monoclinic Sc2B3N5 (space group P2_1) / r2SCAN meta-GGA / enthalpy of formation: -1.62 eV per atom
MoTe3 (space group P-1), no spin / r2SCAN+rVV10 / enthalpy of formation: -0.21 eV per atom
monoclinic titanium germanide (Ti5Ge) (space group P2_1/m) / r2SCAN meta-GGA / enthalpy of formation: -0.27 eV per atom
monoclinic platinum tin sulfide (PtSnS2) (space group P2_1/c) / r2SCAN+rVV10 / enthalpy of formation: -0.42 eV per atom
La2FeRhTe6 (space group P21/m) / r2SCAN+rVV10 / enthalpy of formation: -1.05 eV per atom
monoclinic lanthanum gallium oxide (LaGa3O6) (space group C2/c) / r2SCAN meta-GGA / enthalpy of formation: -2.51 eV per atom
triclinic indium tungsten oxide (In3WO6) (space group P-1) / r2SCAN meta-GGA / enthalpy of formation: -1.84 eV per atom
orthorhombic thallium iron iodide (Tl3FeI5) (space group Pmma) / r2SCAN+U+rVV10 / enthalpy of formation: -0.60 eV per atom
rhombohedral La2O3 (lanthanum oxide) (space group R32) / r2SCAN meta-GGA / enthalpy of formation: -3.52 eV per atom [expt.: La2O3 (P-3m1): formation enthalpy -1800 kJ/mol (298 K)]
V2Si2O7 (space group P-1) / r2SCAN+U / enthalpy of formation: -2.81 eV per atom
cubic vanadium manganese cobalt silicide (VMn3Co8Si4) (space group Pm-3m) / r2SCAN meta-GGA / enthalpy of formation: -0.50 eV per atom
monoclinic ZnSn2SiO5 (space group P2_1) / r2SCAN+rVV10 / enthalpy of formation: -1.98 eV per atom
Mo3Mn3C (space group Fd-3m) / r2SCAN meta-GGA / enthalpy of formation: -0.05 eV per atom
monoclinic Cu3Nb2N3S (space group P2_1) / r2SCAN+rVV10 / enthalpy of formation: -0.66 eV per atom
Hg5W18O54 (space group P31m) / HSE06 hybrid DFT / enthalpy of formation: -1.94 eV per atom
Rh3O5(OH) (space group Pmn21) / r2SCAN meta-GGA / enthalpy of formation: -0.97 eV per atom
monoclinic ruthenium niobium oxide (RuNbO5) (space group C2) / r2SCAN+rVV10 / enthalpy of formation: -1.96 eV per atom
LiZr2S3 (space group C2/m), no spin / r2SCAN meta-GGA / enthalpy of formation: -1.74 eV per atom
tetragonal tungsten manganese silicide (W4MnSi2) (space group I4/mcm) / r2SCAN meta-GGA / enthalpy of formation: 0.00 eV per atom
triclinic GaP3N6 (space group P1) / r2SCAN+rVV10 / enthalpy of formation: -0.57 eV per atom
Cu3VS3 (space group R-3) / r2SCAN+rVV10 / enthalpy of formation: -0.53 eV per atom
Mo4Ir5Ge (space group Pmc21) / r2SCAN meta-GGA / enthalpy of formation: -0.29 eV per atom
tetragonal intermetallic FeCoAl2 (space group P4/mmm) / r2SCAN meta-GGA / enthalpy of formation: -0.38 eV per atom
monoclinic MgSiO3 (magnesium metasilicate) (space group C2/c) / r2SCAN meta-GGA / enthalpy of formation: -2.93 eV per atom [expt.: MgSiO3 (I): formation enthalpy -1548.9 kJ/mol (298.15 K, HF solution calorimetry)]